formula, symmetry, system, functional, result
Rb3BeF5, "P-43m, No. 215", -, PBE, net spin moment 0.0 Bohr magnetons per atom
Mg4PdPt, I4/mcm, -, PBE, mean atomic volume 20 Å^3/atom
Cs2CrSnCl6, "I4/mmm, No. 139", -, r2SCAN+U, density 3.57 g/cc; energy above the lowest-energy combination of other phases 31 meV atom⁻¹
CaNi4In, F-43m, element: H, r2SCAN, average H binding energy at interstitial sites 0.46 eV/atom; volumetric strain ΔV/V_0 due to filling with H 5.5 %; incorporated H content x (atoms/f.u.) 1; energy above the convex hull of competing phases when fully loaded with hydrogen 57 meV atom⁻¹; volume increase per H atom 4.7 Å³